Q: What does PBE0-D3(BJ) give for the gas-phase reaction YCl3(SMe2) → YCl3 + Me2S?
A: The r(Y-S), leaving ligand, reactant geometry is 2.784 Å, the total Wiberg-Mayer bond index to the leaving ligand is 0.47, the relaxed force constant of the breaking bond is 71 N/m, the Bader charge of the leaving ligand in the reactant is 0.11 e and the electronic bond dissociation energy without fragment relaxation is 135 kJ/mol.